Calculated properties

DFT-LDA predicts that AlC₂STi₄ (P6̄m2) has a DOS near EF (about ±0.2 eV) of 0.287 states/eV per atom.

DFT-LDA predicts that Ag₂FeSc₆ (Amm2) has a DOS near EF (about ±0.2 eV) of 1.532 states/eV per atom.

DFT (PBEsol) predicts that Rh6Pt (C2/m) (+1.6% uniaxial strain along [010], other dimensions held) has a DOS near EF (about ±0.2 eV) of 1.414 states/eV per atom, a strain energy of 4.892 meV per atom and a uniaxial stress σ (positive in tension) of 6.925 GPa.

WC gives kotulskite (palladium monotelluride) ([11̄00], [0001] shear strain component = +0.75%) a DOS near EF (about ±0.2 eV) of 0.492 states/eV per atom and an average electron speed at the Fermi level of 5.840 10⁵ m/s.

DFT (PBEsol) predicts that Ag₂V (Immm) (remark: not the ground state; doubtful) has a DOS near EF (about ±0.2 eV) of 1.136 states/eV per atom, an average electron speed at the Fermi level of 1.987 10⁵ m/s, a shear modulus (VRH average) of 57.99 GPa, a Hill-averaged Young's modulus of 154.5 GPa, a νH of 0.332 and a longitudinal wave velocity of the polycrystalline aggregate of 4.894 km/s.

WC predicts that N₂PbSiTi₄ (P2/m) has a DOS near EF (about ±0.2 eV) of 0.751 states/eV per atom.

r2SCAN meta-GGA predicts that Au₂PdSn₄ (R3̄m) (lattice fixed to that of PdAu₂In₄) has a DOS near EF (about ±0.2 eV) of 0.382 states/eV per atom.

r2SCAN+SOC gives LaPdSi₂ (Cmcm) a DOS near EF (about ±0.2 eV) of 0.370 states/eV per atom.

r2SCAN meta-GGA gives Al₂CoSn (P6₃/mmc) a DOS near EF (about ±0.2 eV) of 0.509 states/eV per atom.

HISS gives Mo₂Nb₃Ti₂ (R3̄m) (lattice fixed to that of Nb₃W₂Mo₂) a DOS near EF (about ±0.2 eV) of 0.718 states/eV per atom.

HSE06 hybrid DFT predicts that SiTi₃ (Fm3̄m) has a DOS near EF (about ±0.2 eV) of 0.321 states/eV per atom, a spin polarization near the Fermi level of -28.30 %, a shear modulus (VRH average) of 59.70 GPa, a Hill-averaged Young's modulus of 156.8 GPa, an elastic stiffness c11 of 185.3 GPa and an elastic stiffness c12 of 117.3 GPa.

HSE12 gives LuScNi2Ga4 (Amm2) a DOS near EF (about ±0.2 eV) of 0.289 states/eV per atom.